First-principles data

With r²SCAN on r²SCAN+rVV10 geometries, we obtain for a surface Si atom (bonded to 3 Si, and to Ga of the adsorbate; 0.2 Å below the adsorbate-free surface's top heavy atom) beside intact adsorbed GaEt3 on bare Si(100), with buckled dimers (p(2×2)) (coverage 0.85 per nm²) (remark: at best metastable, as a reacted form is lower) a Bader effective charge of silicon in the ground state of 0.23 e and a Si Bader charge (core-hole state, incl. hole charge) of -1.20 e.
With HSE06, we obtain for near-interface V_O in a SiO2/Si3N4 stack (distance to interface 1 = 5.1 Å, in a-SiO2, Si coordination number 2, E_F − E_VBM(a-Si3N4) = 0, μ from the O2 molecule) (remark: one site in one model; includes a wider rearrangement of the stack; not converged with the cell's size; not checked against measurements) an E_form(q = +2) of 3.46 eV.
Calculations on the γ-line for a rigid shift of 1/2[1-10] on the (111) plane of aluminum arsenide (AlAs) (No. 216) (shuffle-set slip, 2×10²⁰ valence-band holes per cubic centimeter) with HSE06 on r²SCAN geometries (remark: not checked against measurements) yield a γ_us (normal and lateral relaxation) of 1112 mJ/m².
Calculations on the reaction CCHC* → CHC* + C* on Ru(0001) precovered with 3.9 CN per nm² (in-plane cell area 1.02 nm²) with r²SCAN+rVV10//rev-vdW-DF2 (remark: not checked against measurements; the layer rearranges into a higher form than its reference, and a lower one may exist) yield a surface reaction energy ΔE, each adsorbate in its own cell of 0.10 eV.
Calculations on the gas-phase reaction Ta(NtBu)(NMe2)3 + H2O → Ta(NtBu)(NMe2)2(OH) + HNMe2 with ωB97M-V//PBE0-D3(BJ) (remark: not checked against measurements; the reactants first form a complex; the barrier from the reactants' complex may be much higher) yield a Δ‡H (one step, 298 K, from separated reactants) of -8.9 kJ/mol, an apparent Gibbs free energy barrier of the single step at 298 K and 1 bar, relative to infinitely separated reactants of 37 kJ/mol, an apparent Gibbs free energy barrier of the single step at 500 K and 1 bar, relative to infinitely separated reactants of 69 kJ/mol and an apparent Gibbs free energy barrier of the single step at 700 K and 1 bar, relative to infinitely separated reactants of 101 kJ/mol.
With PBEsol, we obtain for the band of the Ge-H stretch of GeH3 bonded to Si (one mode per cell) at the reacting site after the step GeH4(g) → GeH3* + H* (at the two atoms of one dimer (bare Si and bare Si)) on clean Si0.25Ge0.75(001)-2×1 (in-plane cell area of 2.5 nm²) (remark: the product may have lower forms) a harmonic vibrational frequency of 2080 cm-1.
With PBE0-D3(BJ), we obtain for gaseous NH2CH2CH2NH2 a bond length d(N–H) of 1.01 Å, a d_min(C-N) of 1.450 Å, a longest carbon-nitrogen bond length of 1.46 Å, a d_min(C-H) of 1.090 Å, a longest carbon-hydrogen bond length of 1.10 Å and a C-C distance of 1.51 Å.
Calculations on a magnesium dopant on a silicon site in 4H-silicon carbide (4H polytype, charge -1, spin 1/2, on the quasi-cubic site of Si, about Cs symmetry, nucleus: C with 4 Si at 1.88 to 1.90 Å, 2.88 Å from the atom with the most spin, mean of 2 alike) with PBEsol on HSE06 geometries (remark: a mean over unlike nuclei or directions) yield a ¹³C Fermi contact term a of 7.76 MHz, a dipolar part of the ¹³C hyperfine interaction, (A∥ − A_iso)/2 of 6.75 MHz and a net unpaired spin inside the atomic Voronoi polyhedron of 0.062 electrons.
With DD-RSH-CAM, we obtain for a tungsten dopant on an yttrium site in YAG (YAG) (remark: spin-orbit coupling matters here, and is left out; less sure for a partly filled d or f shell; the host's gap may be too wide) a (2+/3+) triple donor level above the valence band of 2.33 eV, a (2+/3+) triple donor level below the conduction band of 5.76 eV, a (+/2+) double donor level above the valence band of 3.87 eV, a (+/2+) double donor level below the conduction band of 4.22 eV, a (0/+) donor level above the valence band of 5.82 eV and a (0/+) donor level below the conduction band of 2.27 eV.
With scalar-relativistic Hartree-Fock, we obtain for an isolated pair of neutral Sn and Hg atoms (lowest electronic state found, classical scattering by the repulsive part of the potential, by centre-of-mass energy) (remark: not checked against measurements) a diffusion cross-section Q⁽¹⁾ at E = 100 eV of 5.91 Å², a diffusion cross-section Q⁽¹⁾ at E = 300 eV of 3.91 Å², a diffusion cross-section Q⁽¹⁾ at E = 1000 eV of 2.24 Å² and a diffusion cross-section Q⁽¹⁾ at E = 3000 eV of 1.26 Å².
With r²SCAN with a full core hole, we obtain for an O atom (neighbours Ga at 1.81 Å (which has 4 O), Ga at 1.94 Å (5 O), In at 2.07 Å (5 O)) in am-InGaZnO4 (undefected host, quenched structure no. 6, broadening width 1 eV, energies corrected to reproduce the experimental peak in ZnO) (remark: such values missed their lab check; a learned potential made the glass) a rising-edge energy at 0.25 Mb in the O K-edge absorption spectrum of 532.10 eV, an O K-edge XAS intensity-weighted average energy (IWAE, 528–548 eV) of 539.05 eV, an E_peak (O K-edge XAS, peak 1 of 4) of 534.3 eV, an energy of the 2nd of 4 peaks in the O K-edge XANES of 536.9 eV, an O K-edge absorption peak energy (3rd of 4 peaks) of 540.3 eV and a location of the 4th of 4 maxima in the O K-edge absorption cross-section of 543.4 eV.
With r²SCAN with HSE06 band edges, we obtain for a fluorine dopant on a nitrogen site in orthorhombic tantalum(V) nitride (8f Wyckoff site, 3 Ta neighbours at a mean 2.01 Å, elemental reservoirs) (remark: not checked against measurements) a midgap formation energy of -3.99 eV and an equilibrium charge state for a mid-gap Fermi level of 2 e.
With transition-state theory on optB88-vdW//r²SCAN+rVV10, we obtain for tetrakis(dimethylamido)molybdenum adsorbed on AlN(0001) with every outermost Al atom capped, 75% by NH2 and 25% by NH3 (lateral cell area 1.00 nm², under 10 Pa of gas) (remark: not checked against measurements; the polar slab has an unscreened field) a base-10 logarithm of the equilibrium fractional coverage of the intact adsorbate at 250 °C, without reactions of -6.1.
Calculations on the reaction HCl(g) → HCl(surface, split or whole) on β-Si3N4(10-10) with 4.5 HCl/nm² adsorbed on the bare surface (surface area of 1.32 nm² per cell) with HSE06//r²SCAN+rVV10 (remark: not checked against measurements; a rebuilt layer, which a real surface needn't reach) yield a mean ΔE_rxn from zero up to this coverage of -3.68 eV and a ΔE_r averaged over the coverage interval starting at 3.0 nm⁻² and ending at this coverage of -2.80 eV.
With PBEsol + transition-state theory with r²SCAN vibrations, we obtain for Ni on Si's site paired with one Si vacancy in NiSi2 (Fm-3m) (remark: the same calculation in r2SCAN missed its lab check on diffusion in compounds) a log10(D_defect / cm² s⁻¹) at 300 °C of -15.7.
With rev-vdW-DF2//PBE0-D3(BJ), we obtain for the gas-phase reaction SiCl(CH3)3 → Si(CH2)(CH3)2 + HCl (remark: the same calculation in ωB97M-V missed its lab check on main-group barriers; the saddle lies below the separated products) an activation enthalpy at 298 K (one step) of 273.7 kJ/mol.